Compound & Symmetry & Case & Theory & Remark & Result \\
\hline
Cu₂O & Pn3̄m & Na(Cu)-Hᵢ, charge +1, C1 symmetry, local vibrational mode: the highest of 6, mainly a stretch of O-H & HSE06 at r2SCAN's lattice & the structure may be metastable in r2SCAN & harmonic wavenumber 3551 cm-1 \\
wurtzite GaN & P63mc & Si on Ga's site next to a vacancy of Ga, charge 0, C1 symmetry, local vibrational mode: the highest of 7, mainly a stretch of N-Si & HSE06 at r2SCAN's lattice & the ground state's spin is unsure & harmonic wavenumber 930 cm-1 \\
pristine Ir(111) slab & - & band of the Mo-Cl stretch of Cl bonded to Ir and Mo (one mode per cell) at the reacting site after the step MoO2Cl2 → MoOCl2* + O*, cell area 1.0 nm² & rev-vdW-DF2 & such values missed their lab check in r2SCAN+rVV10; the product may have lower forms & harmonic wavenumber 341 cm-1 \\
O₄SiZr & I4₁/amd & P(Si)-Hᵢ, charge 0, Cs symmetry, local vibrational mode: the 3rd highest of 5, a bend or wag of H across its bond to P & DFT-r2SCAN & may lie within the host's longitudinal optical band & harmonic wavenumber 1130 cm-1 \\
SiO₂(101) (α-cristobalite, 4.9 single silanols/nm²) & - & band of the Si-O stretch of O bonded to B and Si (mixed with the B-Cl stretch of Cl bonded to B; one mode per cell) at the reacting site after the step O-SiMe3* + BCl3 → O-BCl2* + SiMe3Cl (earlier: SiMe3(NMe2) binds at O-H and loses NMe2 as HNMe2), cell area 1.6 nm² & r2SCAN+rVV10 & such values missed their lab check in r2SCAN+rVV10; the product may have lower forms & harmonic wavenumber 862 cm-1; harmonic wavenumber with D in place of H 862 cm-1 \\
hydroxylated m-HfO₂(1̄11) with 2.3 terminal and 2.3 bridging OH groups per nm² & - & band of the Hf-O stretch of OH bonded to Ga and Hf (mixed with the Ga-O stretch of OH bonded to Ga and Hf; one mode per cell) at the reacting site after the step O-H* + GaEt3 → O-GaEt2* + C2H6, cell area 1.3 nm² & r2SCAN+rVV10 & such values missed their lab check in r2SCAN+rVV10; the product may have lower forms; less sure, as it couples to atoms that were held & harmonic wavenumber 385 cm-1; harmonic wavenumber with D in place of H 375 cm-1 \\
pristine Ru(0001) slab & - & band of the rock of CH3 bonded to N (the highest in wavenumber of 3 such; one mode per cell) at the reacting site after the step SiMe3* → SiMe2* + Me* (earlier: SiMe3(NMe2) dissociates at its bond to NMe2), cell area 1.0 nm² & r2SCAN+rVV10 & such values missed their lab check in r2SCAN+rVV10; the product may have lower forms & harmonic wavenumber 1207 cm-1; harmonic wavenumber with D in place of H 1059 cm-1 \\
OZn & - & N(O)-Znᵢ, charge +1, C1 symmetry, local vibrational mode: the 3rd highest of 3 found about its light atoms, mostly of atoms other than the defect's N, in a phonon gap & RPBE at r2SCAN's lattice & its lab check passed, but had no case like this & harmonic wavenumber 283 cm-1 \\
β-Si3N4(0001) with 6.0 NH2 and 6.0 NH per nm² & - & band of the symmetric Ru-C stretch of C bonded to O and Ru (one mode per cell) at the reacting site after the step Ru(chd)(CO)3 → Ru(chd)(CO)2* + CO (chd = 1,3-cyclohexadiene), 1.5 nm² cell & r2SCAN+rVV10 & such values missed their lab check in r2SCAN+rVV10; the product may have lower forms; less sure, as it couples to atoms that were held & harmonic wavenumber 499 cm-1; harmonic wavenumber with D in place of H 495 cm-1 \\
bare Mo(110) & - & band of the scissor of CH2 bonded to C and two Mo (one mode per cell) at the reacting site after the step Et* → CH2=CH2* + H* (earlier: Et is adsorbed alone), 1.1 nm² cell & rev-vdW-DF2 & such values missed their lab check in r2SCAN+rVV10; the product may have lower forms & harmonic wavenumber 1354 cm-1 \\
hydroxylated hexagonal La2O3(0001), with 10.0 OH per nm² & - & band of the bend of OH bonded to three La (the 4th highest in wavenumber of 4 such; one mode per cell) at the reacting site before the step O-H* + HfCl4 → O-HfCl3* + HCl, 1.2 nm² cell & r2SCAN+rVV10 & such values missed their lab check in r2SCAN+rVV10; one of several forms of this termination & harmonic wavenumber 501 cm-1 \\
3C-CSi & F4̄3m & C(Si)-C(Si), 3C polytype, charge +2, Cs symmetry, local vibrational mode: the highest of 6, mainly a stretch of C-C & DFT-r2SCAN & the structure may be metastable in r2SCAN & harmonic wavenumber 1112 cm-1; harmonic wavenumber (¹³C in place of ¹²C at both of the defect's C) 1089 cm-1; harmonic wavenumber (¹³C in place of ¹²C at a C 1.48 Å from the defect's C) 1094 cm-1 \\
cubic SZn & - & P(S) center, charge -1, Td symmetry, local vibrational mode: the highest of 2, 3-fold degenerate & HSE06 at r2SCAN's lattice & - & harmonic wavenumber (64-site cell, one k-point) 397 cm-1 \\
H-terminated Si(110) (apart from the reaction site) & - & band of the symmetric Si-H stretch of SiH3 bonded to Ge (one mode per cell) at the reacting site after the step Si2H6(g) → SiH3* + SiH3* (at two bonded surface atoms (bare Si and bare Ge)), cell area 1.3 nm² & rev-vdW-DF2 & the product may have lower forms & harmonic wavenumber 2125 cm-1 \\
hydroxylated α-Al₂O₃(11̄02) surface with 4.1 terminal and 4.1 bridging OH groups per nm² & - & band of the Si-O stretch of O bonded to Al and Si (mixed with the Al-O stretch of O bonded to Al and Si; one mode per cell) at the reacting site after the step O-H* + SiMe3(NMe2) → O-SiMe3* + HNMe2, cell area 1.2 nm² & r2SCAN+rVV10 & such values missed their lab check in r2SCAN+rVV10; the product may have lower forms & harmonic wavenumber 968 cm-1 \\
amorphous InGaZnO₄ surface with 6.9 OH groups per nm² & - & band of the O-H stretch of weakly hydrogen-bonded OH bonded to two Zn (the higher in wavenumber of 2 such; one mode per cell) at the reacting site before the step O-MoO2Cl* + H2O → O-MoO2(OH)* + HCl (earlier: MoO2Cl2 binds at O-H and loses Cl as HCl), cell area 1.2 nm² & rev-vdW-DF2 & such values missed their lab check in r2SCAN+rVV10; one small patch, and a learned potential made the glass & harmonic wavenumber 3599 cm-1 \\
clean monoclinic WO₃(001) surface & - & band of the Mo-O stretch of O bonded to Mo (one mode per cell) at the reacting site after the step MoO2Cl2 → MoO2Cl* + Cl*, cell area 1.1 nm² & rev-vdW-DF2 & such values missed their lab check in r2SCAN+rVV10; the product may have lower forms & harmonic wavenumber 998 cm-1 \\
GaP & - & Mg(Ga)-Si(Ga), charge 0, Cs symmetry, further mode above the host's phonon bands: the highest of 3, largest on a Mg with 4 P as neighbours & DFT-r2SCAN & - & harmonic wavenumber 420 cm-1 \\
pristine Ta(110) slab & - & band of the skeletal bend at CH bonded to two C and Ru (mixed with the skeletal bend at Ru bonded to five C and four Ta; bend of CH bonded to two C and Ru; the higher in wavenumber of 2 such; 2 modes per cell) at the reacting site after the step RuCp2 → Ru(C5H5)* + C5H5*, cell area 1.2 nm² & DFT-PBEsol & such values missed their lab check in r2SCAN+rVV10; the product may have lower forms & harmonic wavenumber (intensity-weighted mean) 802 cm-1 \\
argutite (GeO₂) & - & Al(Ge)-N(O), charge +4, C1 symmetry, local vibrational mode: the 2nd highest of 4 found about its light atoms, an asymmetric O-N-O stretch & DFT-r2SCAN & its lab check passed, but had no case like this; the defect has a further local mode, which wasn't calculated; further local modes may be missing & harmonic wavenumber 1163 cm-1; harmonic wavenumber (¹⁵N in place of ¹⁴N at the defect's N) 1138 cm-1; harmonic wavenumber (¹⁸O in place of ¹⁶O at an O 1.27 Å from the defect's N) 1147 cm-1 \\
HfZrO4 & Pc & C on O's site next to Sc on Hf's site, polar orthorhombic phase, Hf and Zr in alternate (001) planes, charge +2, at a 3-fold site of O, C1 symmetry, local vibrational mode: the highest of 2, mainly a stretch of O-C & DFT-r2SCAN & its lab check passed, but had no case like this & harmonic wavenumber 1133 cm-1; harmonic wavenumber (¹³C in place of ¹²C at the defect's C) 1105 cm-1; harmonic wavenumber (¹⁸O in place of ¹⁶O at an O 1.36 Å from the defect's C) 1113 cm-1 \\
(101̄0) surface of AlN with one OH group bonded to each outermost aluminum and one hydrogen atom to each outermost nitrogen & - & band of the antisymmetric C-H stretch of CH3 bonded to Si (6 modes per cell) at the reacting site after the step O-H* + SiMe3(NMe2) → O-SiMe3* + HNMe2, cell area 0.9 nm² & rev-vdW-DF2 & the product may have lower forms & harmonic wavenumber (intensity-weighted mean) 3000 cm-1 \\
zinc-blende InP & F-43m & Be on In's site next to a vacancy of P, charge 0, Cs symmetry, local vibrational mode: the 5th highest of 9, mostly of atoms other than the defect's Be, in a phonon gap & DFT-r2SCAN & its lab check passed, but had no case like this & harmonic wavenumber 283 cm-1 \\
cubic O₃Y₂ & - & Al(Y)-Zr(Y), charge +1, C1 symmetry, further mode above the host's phonon bands: the only one, largest on an O with 1 Zr and 2 Y as neighbours & DFT-r2SCAN & the structure may be metastable in r2SCAN & harmonic wavenumber 687 cm-1 \\